Computed values

Formula  Space group  Case  Functional  Remark  Result
NaBa3Ta2O9  P-3m1  S substituting for O (next to 2 Ta), 1 in 18  OFR2  -  density of states within about 0.4 eV of the Fermi level 0.582 states/eV per atom
ThAsS  P4/nmm  neutral C at an interstitial site (C_{i}), cell size N_atoms = 24  r²SCAN  -  density of states within about 0.4 eV of the Fermi level 0.262 states/eV per atom
Zr6NO  P-31c  -  SOGGA  -  density of states within about 0.4 eV of the Fermi level 0.709 states/eV per atom
Zr5Ir3  P6_3/mcm  substitutional Ni on the Ir site (Ni_{Ir}), 1/12 substitution  HSE06  -  density of states within about 0.4 eV of the Fermi level 0.724 states/eV per atom
YWO4  C2/c  substitutional Hf on the Y site (Hf_{Y}), 1/4 substitution  HSE06  -  density of states within about 0.4 eV of the Fermi level 0.227 states/eV per atom
Ba2GaTe4  P2_1/m  substitutional Bi on the Te site (Bi_{Te}) (site 2 of 3), 1/16 substitution  r2SCAN+SOC  doubtful: the k-mesh, or the interpolation on it, may be too coarse  density of states within about 0.4 eV of the Fermi level 0.150 states/eV per atom
Rh3Pt  P6_3/mmc  neutral Pt vacancy (V_{Pt}), cell size N_atoms = 24  r2SCAN+SOC  -  density of states within about 0.4 eV of the Fermi level 1.645 states/eV per atom
hexagonal Ta2N  P-31m  substitutional Na on the Ta site (Na_{Ta}), 1/18 substitution  r²SCAN  -  density of states within about 0.4 eV of the Fermi level 0.299 states/eV per atom
Sb6SeS5  P1  -  rev-vdW-DF2  doubtful  density of states within about 0.4 eV of the Fermi level 0.153 states/eV per atom
AgZn2  P6_3/mmc  -  LDA  doubtful  density of states within about 0.4 eV of the Fermi level 0.210 states/eV per atom
Y4ScP5  I4/m  -  MGGAC  -  density of states within about 0.4 eV of the Fermi level 0.056 states/eV per atom
Hf2ZrSeTe5  P3m1  substitutional Y on the Hf site (Y_{Hf}) (next to 3 Se and 3 Te), x_Y = 25%  rVV10  -  density of states within about 0.4 eV of the Fermi level 0.328 states/eV per atom
Ti3Bi  C2  -  r2SCAN+D3(BJ)  -  density of states within about 0.4 eV of the Fermi level 0.961 states/eV per atom
La3TiPd12  P4/mmm  neutral Pd vacancy (site 3 of 5), 32-atom cell  r²SCAN  -  density of states within about 0.4 eV of the Fermi level 0.272 states/eV per atom
Sc2Fe3Si  P6_3/mmc  substitutional Ge on the Si site (Ge_{Si}), 1/6 substitution  PBEsol  -  density of states within about 0.4 eV of the Fermi level 0.800 states/eV per atom; spin polarisation near the Fermi level -5.67 %; net spin moment of the cell 21.51 μB; largest spin moment on one atom 1.456 μB
YSi3  I4/mmm  Lu substituting for Y (17-fold site), 1 in 8  r²SCAN  -  density of states within about 0.4 eV of the Fermi level 0.335 states/eV per atom
ThSi2-type YSi2  -  substitutional In on the Y site (In_{Y}), 1/10 substitution  HISS  -  density of states within about 0.4 eV of the Fermi level 0.334 states/eV per atom
NbMo6  C2/m  -  optB88-vdW  -  density of states within about 0.4 eV of the Fermi level 0.598 states/eV per atom
MgZr2N  R3m  -  vdW-DF  -  density of states within about 0.4 eV of the Fermi level 0.652 states/eV per atom
ZnCr2Te4  Fd-3m  neutral Cr vacancy, 28-atom cell  PBEsol  -  density of states within about 0.4 eV of the Fermi level 0.366 states/eV per atom; spin polarisation near the Fermi level 34.89 %; net spin moment of the cell 19.15 μB; largest spin moment on one atom 3.025 μB
Y6SbP2Se3  P-1  -  PBEsol  -  density of states within about 0.4 eV of the Fermi level 0.319 states/eV per atom
TaPd2  Immm  -  HSE06  -  density of states within about 0.4 eV of the Fermi level 0.452 states/eV per atom
PdSn2  Fm-3m  -  r2SCAN-L  doubtful  density of states within about 0.4 eV of the Fermi level 0.393 states/eV per atom
MnAl5  P2_1/m  neutral Al vacancy (V_{Al}) (site 4 of 4), cell size N_atoms = 36  LDA  -  density of states within about 0.4 eV of the Fermi level 0.485 states/eV per atom; spin polarisation near the Fermi level -27.36 %; net spin moment of the cell 10.13 μB; largest spin moment on one atom 2.279 μB
Mg2LaPd  Cmcm  substitutional Cd on the Mg site (Cd_{Mg}), 1/12 substitution  HSE06  -  density of states within about 0.4 eV of the Fermi level 0.460 states/eV per atom
MgScPd5Pt  I2_12_12_1  -  MS1  -  density of states within about 0.4 eV of the Fermi level 0.815 states/eV per atom
V5RhPt4  P4/mmm  Zn substituting for Pt (site 1 of 2), 12.5% Zn  BEEF-vdW  -  density of states within about 0.4 eV of the Fermi level 1.028 states/eV per atom
Pd6Sn2Te  P-62m  neutral Pd vacancy (V_{Pd}) (12-fold site), cell size N_atoms = 27  r2SCAN+SOC  -  density of states within about 0.4 eV of the Fermi level 0.371 states/eV per atom
BaSr3Pd  Pm-3m  neutral O at an interstitial site (O_{i}), cell size N_atoms = 35  HSE06  -  density of states within about 0.4 eV of the Fermi level 0.666 states/eV per atom
C15 TiCo2  Fd-3m  substitutional Ge on the Ti site (Ge_{Ti}), x_Ge = 12.5%  r²SCAN  -  density of states within about 0.4 eV of the Fermi level 1.002 states/eV per atom; spin polarisation near the Fermi level -35.06 %; net spin moment of the cell 17.08 μB; largest spin moment on one atom 1.548 μB
Ca6Sc2Cu5Au3  I4mm  -  PBEsol  -  density of states within about 0.4 eV of the Fermi level 0.674 states/eV per atom; energy of mixing from Ca3ScAu4 and Ca3ScCu4 in the P4/mmm structure -1.874 meV/atom
Mg3La4Co2  P2/m  neutral La vacancy (V_{La}) (15-fold site), cell size N_atoms = 36  AM05  -  density of states within about 0.4 eV of the Fermi level 0.915 states/eV per atom